First-principles data

| formula | case | functional | remark | O 1s binding energy shift without final-state effects, relative to the O average in the defect-free film [eV] | initial-state O 1s core-level shift (CLS) from the same atom's binding energy in the pristine structure [eV] |
|---|---|---|---|---|---|
| a-InGaZnO (In:Ga:Zn = 1:3:2) | O atom (bonded to 2 Ga and 1 Zn; 2.94 Å from the defect) at an O vacancy with one H 3.9 Å away (charge -1; as H on metal; the missing O was bonded to 2 Ga and 1 Zn; the metals nearest to the vacant site are Zn at 1.2 Å, Ga at 1.8 Å, Ga at 2.2 Å, Zn at 3.1 Å and Zn at 3.6 Å) | r2SCAN meta-GGA | not checked against measurements; a learned potential made the glass; metals trap two of the electrons, and in HSE06 such forms are almost never as stable as charge +1; includes a lasting rearrangement of the glass; without the cell's charged background, about 0.2 eV higher per unit of positive charge; with the core hole its sign may differ | -0.37 | -0.23 |
| amorphous Ga-Zn mixed oxide with a molar Ga-to-Zn ratio of 5:1 | O atom (bonded to 2 Ga and 1 Zn; 3.98 Å from the defect) at interstitial H (charge +1; as a hydroxyl; nearest metals Ga at 2.3 Å, Zn at 2.3 Å, Ga at 2.7 Å, Ga at 3.0 Å and Ga at 3.6 Å) | r2SCAN meta-GGA | not checked against measurements; a learned potential made the glass; without the cell's charged background, about 0.2 eV higher per unit of positive charge; with the core hole its sign may differ | -0.23 | 0.01 |
| amorphous In-Ga-Zn oxide (In:Ga:Zn = 3:2:1) | O atom (bonded to 3 In and 1 Ga; 3.81 Å from the defect) at an O vacancy holding one H (charge +1; as H on metal; the missing O was bonded to 3 In; nearest metals In at 2.0 Å, In at 2.5 Å, In at 3.2 Å, In at 3.3 Å and Ga at 3.5 Å) | r2SCAN meta-GGA | not checked against measurements; a learned potential made the glass; without the cell's charged background, about 0.2 eV higher per unit of positive charge; with the core hole its sign may differ | 0.10 | 0.09 |
| a-InGaZnO (In:Ga:Zn = 1:1:2) | O atom (bonded to 1 Ga and 2 Zn; 2.43 Å from the defect) at interstitial H (charge +1; as a hydroxyl; nearest metals In at 2.7 Å, In at 2.8 Å, Zn at 2.9 Å, Zn at 2.9 Å and Ga at 3.1 Å) | r2SCAN meta-GGA | not checked against measurements; a learned potential made the glass; without the cell's charged background, about 0.2 eV higher per unit of positive charge; with the core hole its sign may differ | -0.18 | 0.09 |